Calculations on neutral antisite S on the Se sublattice in Tl<sub>3</sub>AsSe<sub>2</sub>S (space group Cm, no. 8) (28-atom cell) with DFT-r2SCAN yield a computed largest spacing between adjacent energy levels near the Fermi level of 1.255 eV and a computed gap between the highest occupied and lowest unoccupied levels of 1.255 eV.

With revPBE, we obtain for a Ba atom occupying a Sr lattice site in SrCeO<sub>3</sub> (strontium cerate) (space group P3m1, no. 156) (1 in 6) a computed largest spacing between adjacent energy levels near the Fermi level of 1.843 eV and a computed gap between the highest occupied and lowest unoccupied levels of 1.843 eV.

Calculations on a sheet of GaSe with DFT-r2SCAN yield a computed largest spacing between adjacent energy levels near the Fermi level of 2.462 eV and a computed gap between the highest occupied and lowest unoccupied levels of 2.462 eV.

Calculations on a neutral P vacancy in Al3PAs2 (space group P3m1) (24-atom cell) with HSE06+D3(BJ) (remark: doubtful) yield a computed largest spacing between adjacent energy levels near the Fermi level of 0.624 eV, a net μ<sub>spin</sub> per cell of 0.500 μ_B and a maximum site-projected spin moment of 0.036 μ_B.